Computed values

[r²SCAN ΔSCF on r²SCAN+rVV10 geometries] hydroxylated anatase TiO2(001), with 4.7 terminal OH per nm², surface Ti atom (bonded to 5 O, and to O of the adsorbate; 1.5 Å below the adsorbate-free surface's top heavy atom) beside the adsorbed product of the step O-Ti(OtBu)3* + H2O → O-Ti(OH)(OtBu)2* + tBuOH (earlier: Ti(OtBu)4 binds at O-H and loses OtBu as tBuOH), coverage 0.78 per nm² (remark: its lab check passed, but had no case like this; the real surface's full reconstruction is left out; the product may have lower forms; less sure for a transition metal in a compound): core-level Ti 2p3/2 binding-energy shift (relative to the substrate's own line) = -0.10 eV, initial-state part of the Ti 2p3/2 shift (relative to the substrate's own line) = -0.16 eV, final-state (screening) part of the Ti 2p3/2 shift (relative to the substrate's own line) = 0.06 eV
[PBEsol ΔSCF on r²SCAN+rVV10 geometries] TiN(111), with a full layer of NH in the places of the next N, surface Ti atom (bonded to 6 N, and to N of the adsorbate; 0.8 Å below the adsorbate-free surface's top heavy atom) beside adsorbed atomic N, coverage 1.08 per nm² (remark: its lab check passed, but had no case like this; an idealized termination; a bond of the surface opens): core-level Ti 2p3/2 binding-energy shift (relative to the substrate's own line) = 0.12 eV
[RPBE ΔSCF on r²SCAN+rVV10 geometries] clean (001) face of TiSi2 in the C54 structure, Ti atom (in C9H24N3Ti; bonded to 3 N, and to 2 Si and Ti of the surface) of reacted Ti(NEtMe)4 (split into C9H24N3Ti (on Si and Ti) and C3H8N (on Ti)), adsorption density 0.64 nm⁻² (remark: its lab check passed, but had no case like this; the thin slab distorts; the surface is metastable, as it has a lower form; other products may be lower; less sure for a transition metal in a compound): core-level Ti 2p3/2 binding-energy shift (relative to the substrate's own line) = 1.33 eV